DFT results

r²SCAN+rVV10 predicts that a free-standing (011) film of 7 cation layers cut from monoclinic (P21/c) ZrO2 (bare) (remark: not checked against measurements) has a mean cation–O bond length for 2-coordinate O on the higher-vacuum-level side of 2.00 Å, a ⟨q_Bader⟩ of O bound to 2 cations at the higher-E_vac surface of -1.25 e, a mean cation–O bond length for 3-coordinate O on the higher-vacuum-level side of 2.21 Å and a ⟨q_Bader⟩ of O bound to 3 cations at the higher-E_vac surface of -1.33 e. r²SCAN+rVV10 gives a free-standing (100) film of 8 cation layers cut from polar orthorhombic (Pca21) HfO2 (polar axis c, with 2 H2O taken up on each face per 25 Å² cell) (remark: not checked against measurements) an average bond length of 2-fold coordinated surface O of 2.01 Å, an average Bader charge of surface O_2c of -1.26 e, an average bond length of 3-fold coordinated surface O of 2.12 Å, an average Bader charge of surface O_3c of -1.33 e, a ⟨M–OH⟩ bond length for surface OH shared by 2 metal centers of 2.19 Å and an average Bader charge of surface OH bonded to 2 cations of -0.70 e. r²SCAN+rVV10 gives an unsupported (111) nanosheet comprising 5 cationic layers of m-Hf0.5Zr0.5O2 (P21/c) (alternating Hf/Zr planes, 1 extra O in peroxide form per face per 49 Å² cell) (remark: not checked against measurements) a mean M–(μ_2-O) bond distance on the face with the lower vacuum energy level of 1.99 Å, a mean net Bader charge of O with 2 nearest-neighbor cations at the face with the lower E_vac of -1.23 e, a mean M–(μ_3-O) bond distance on the face with the lower vacuum energy level of 2.13 Å, a mean net Bader charge of O with 3 nearest-neighbor cations at the face with the lower E_vac of -1.32 e, a mean M–(μ_4-O) bond distance on the face with the lower vacuum energy level of 2.20 Å and a mean net Bader charge of O with 4 nearest-neighbor cations at the face with the lower E_vac of -1.35 e.